DFT results

single Cu adatom at a B-type step on Cu(111) with Bi in every other edge site by RPBE (remark: the same calculation in r2SCAN+rVV10 missed its lab check on metal adatoms; the adatom is metastable, as it's lower once it enters or rearranges the surface; the adatom is partly embedded, or the surface buckles under it; the added element's arrangement is assumed) → adatom adsorption energy at the lower step edge, referenced to the isolated atom (negative if bound) -2.677 eV